Simulation summary

We ran r2SCAN meta-GGA on BeAl$_{2}$SiO$_{6}$ [P$\bar{1}$] and found that its magnetization M is 0.00 Bohr magnetons per atom.